Task: estimate the derived from HSE06, and from the study of doping limits (r2SCAN+rVV10, against HSE06's band edges) result for tetragonal MgCd$_4$Se$_5$ [I$\bar{4}$].
Answer: Fermi energy range ΔE$_F$ between the two doping limits 2.55 eV

Task: estimate the derived from HSE06, and from the study of doping limits (r2SCAN, against HSE06's band edges) result for Cu2Ga3Al3TeS9 [P1].
Answer: Fermi energy range ΔE$_F$ between the two doping limits 0.83 eV

Task: estimate the derived from HSE06, and from the study of doping limits (r2SCAN, against HSE06's band edges) result for triclinic CuAl$_3$TeS$_4$ [P1].
Answer: Fermi energy range ΔE$_F$ between the two doping limits 0.96 eV

Task: estimate the derived from HSE06, and from the study of doping limits (r2SCAN, against HSE06's band edges) result for monoclinic Ag$_2$HgSiS$_4$ [Pc].
Answer: Fermi energy range ΔE$_F$ between the two doping limits 0.88 eV

Q: What does derived from HSE06, and from the study of doping limits (r2SCAN, against HSE06's band edges) give for monoclinic Zn$_2$PtO$_4$ [Cm]?
A: The Fermi energy range ΔE$_F$ between the two doping limits is 0.72 eV.

Task: estimate the derived from HSE06, and from the study of doping limits (r2SCAN, against HSE06's band edges) result for monoclinic Na$_8$Mg$_9$Al$_6$SiP$_{16}$ [Cm].
Answer: Fermi energy range ΔE$_F$ between the two doping limits 0.86 eV

Q: What does derived from HSE06, and from the study of doping limits (r2SCAN+rVV10, against HSE06's band edges) give for tetragonal BeCdSn$_2$As$_4$ [I$\bar{4}$2m]?
A: The Fermi energy range ΔE$_F$ between the two doping limits is 1.15 eV.

Q: What does derived from HSE06, and from the study of doping limits (r2SCAN, against HSE06's band edges) give for monoclinic NaAg$_2$Mg$_2$Ga$_3$S$_8$ [P2]?
A: The Fermi energy range ΔE$_F$ between the two doping limits is 0.62 eV.

Q: What does derived from HSE06, and from the study of doping limits (r2SCAN, against HSE06's band edges) give for orthorhombic ZnGaPS [Pmn2$_1$]?
A: The Fermi energy range ΔE$_F$ between the two doping limits is 1.84 eV.

Task: estimate the derived from HSE06, and from the study of doping limits (r2SCAN, against HSE06's band edges) result for monoclinic Cs$_2$BaSrSi$_2$Te$_6$ [C2].
Answer: Fermi energy range ΔE$_F$ between the two doping limits 0.67 eV

Q: What does derived from HSE06, and from the study of doping limits (r2SCAN, against HSE06's band edges) give for monoclinic RbMgAlP$_2$ [P2/c]?
A: The Fermi energy range ΔE$_F$ between the two doping limits is 1.37 eV.

Task: estimate the derived from HSE06, and from the study of doping limits (r2SCAN+rVV10, against HSE06's band edges) result for ZnGaAlTeSe3 [P1].
Answer: Fermi energy range ΔE$_F$ between the two doping limits 0.95 eV

Q: What does derived from HSE06, and from the study of doping limits (r2SCAN, against HSE06's band edges) give for Ge3As4 [P-43m]?
A: The Fermi energy range ΔE$_F$ between the two doping limits is 1.43 eV.

Q: What does derived from HSE06, and from the study of doping limits (r2SCAN, against HSE06's band edges) give for monoclinic Cs$_{13}$LiMgGe$_{16}$ [P2$_1$/c]?
A: The Fermi energy range ΔE$_F$ between the two doping limits is 0.30 eV.

Q: What does derived from HSE06, and from the study of doping limits (r2SCAN+rVV10, against HSE06's band edges) give for orthorhombic LiTlMg$_2$Zn$_4$S$_8$ [Pmn2$_1$]?
A: The Fermi energy range ΔE$_F$ between the two doping limits is 0.68 eV.

Task: estimate the derived from HSE06, and from the study of doping limits (r2SCAN+rVV10, against HSE06's band edges) result for LiAlSiTe4 [I-4].
Answer: Fermi energy range ΔE$_F$ between the two doping limits 0.82 eV

Task: estimate the derived from HSE06, and from the study of doping limits (r2SCAN, against HSE06's band edges) result for hexagonal La$_3$SbS$_6$ [P6$_3$].
Answer: Fermi energy range ΔE$_F$ between the two doping limits 1.18 eV

Q: What does derived from HSE06, and from the study of doping limits (r2SCAN+rVV10, against HSE06's band edges) give for orthorhombic NaMg$_2$GaTe$_4$ [Pmn2$_1$]?
A: The Fermi energy range ΔE$_F$ between the two doping limits is 0.84 eV.

Q: What does derived from HSE06, and from the study of doping limits (r2SCAN, against HSE06's band edges) give for monoclinic KBaSiTe$_3$ [C2/m]?
A: The Fermi energy range ΔE$_F$ between the two doping limits is 0.21 eV.

Q: What does derived from HSE06, and from the study of doping limits (r2SCAN+rVV10, against HSE06's band edges) give for cubic Ag$_3$NbS$_4$ [P$\bar{4}$3m]?
A: The Fermi energy range ΔE$_F$ between the two doping limits is 1.53 eV.

Task: estimate the derived from HSE06, and from the study of doping limits (r2SCAN+rVV10, against HSE06's band edges) result for Mg4AlSbTe4 [I-4].
Answer: Fermi energy range ΔE$_F$ between the two doping limits 0.23 eV

Q: What does derived from HSE06, and from the study of doping limits (r2SCAN+rVV10, against HSE06's band edges) give for Hg2SiO4 [Fddd]?
A: The Fermi energy range ΔE$_F$ between the two doping limits is 2.71 eV.

Q: What does derived from HSE06, and from the study of doping limits (r2SCAN, against HSE06's band edges) give for monoclinic SrP$_3$ [C2/m]?
A: The Fermi energy range ΔE$_F$ between the two doping limits is 2.36 eV.

Q: What does derived from HSE06, and from the study of doping limits (r2SCAN, against HSE06's band edges) give for LiMgInTe3 [Cc]?
A: The Fermi energy range ΔE$_F$ between the two doping limits is 0.93 eV.